Calculated properties

Q: What does DFT-PBEsol give for Fe3PtNi8 [Pmmm]?
A: The N(E) within ~0.4 eV of E$_{F}$ is 0.912 states/eV per atom, the spin polarization near the Fermi level is -55.61 % and the maximum spin magnetic moment on a single atom is 2.870 μ_B.